Computed values

B1 C1 Y1 (#63)
functional: r²SCAN
enthalpy of formation: -0.55 eV per atom

B2 Ta1 V2 (#26)
functional: r²SCAN
enthalpy of formation: -0.77 eV per atom

Fe1 K1 O3 (#227)
functional: GGA-PBE
enthalpy of formation: -1.19 eV per atom

Li2 Te3 Ti1 (#12)
functional: r2SCAN+rVV10
enthalpy of formation: -0.94 eV per atom

Fe2VO5 (C2/c)
functional: PBE+U
enthalpy of formation: -1.96 eV per atom

Ba3 Cu1 O5 Sr1 (#63)
functional: r²SCAN
enthalpy of formation: -2.42 eV per atom

U2C3N (C2/m)
functional: r²SCAN
enthalpy of formation: -0.58 eV per atom

B4 Sc1 V1 (#65)
functional: GGA-PBE
enthalpy of formation: -0.75 eV per atom